Task: estimate the DFT-LDA result for In3NAs2 (space group P3m1) (-2% biaxial strain in the (10-10) plane).
Answer: density of states within about 0.2 eV of the Fermi level 0.115 states/eV per atom, energy relative to the unstrained cell 6.682 meV/atom and mean in-plane stress, positive in tension -2.331 GPa

Q: What does PET-OMat-S (machine-learned potential) give for InCuMg (space group F-43m) (remark: without LO-TO splitting)?
A: The top optical phonon is 211 cm-1.

Q: What does DD-RSH-CAM give for WSnSrO6 (space group P312)?
A: The calculated band gap is 5.56 eV.

Task: estimate the WC result for La2S2Se (space group Immm).
Answer: volume 32.7 Å³/atom

Q: What does r2SCAN+D3(BJ) give for Mo3S3Se2Te (space group P3m1)?
A: The energy of formation is -0.79 eV/atom.

Task: estimate the GGA-PBEsol result for MnNb2Ta2 (space group Fmmm) (remark: doubtful: it relaxed to a cell whose proportions differ from the given one's by over 8%).
Answer: volume 16.0 Å³/atom

Task: estimate the r2SCAN+rVV10 result for Pb2SiGe2C (space group P3m1).
Answer: calculated band gap 0.00 eV

Task: estimate the GAM result for Ga3InNSb3 (space group P3m1).
Answer: density of states within about 0.2 eV of the Fermi level 0.249 states/eV per atom

Q: What does B3PW91 give for kesterite Cu2ZnSnSe4 (space group I-4)?
A: The calculated smallest direct gap is 1.018 eV.
Experimentally, Cu2ZnSnSe4 (I-4) has a band gap of 1.0 eV (kesterite, approximate value).

Q: What does OFR2 give for Cu3Au-type Pt3Ge?
A: The volume is 15.1 Å³/atom.

Task: estimate the PET-OMAD-S (machine-learned potential) result for ZnHg5Se4Te2 (space group P3m1).
Answer: lowest optical phonon at the zone centre (negative if imaginary) 13.09 cm⁻¹

Task: estimate the GGA-PBEsol result for Al4InP2As3 (space group R3m).
Answer: lowest optical phonon at the zone centre (negative if imaginary) 40.74 cm⁻¹, mean lattice thermal conductivity at 300 K 21.25 W/(m K), lattice thermal conductivity across the c axis at 300 K 27.78 W/(m K) and mean lattice thermal conductivity at 300 K with a single isotope of each element 21.26 W/(m K)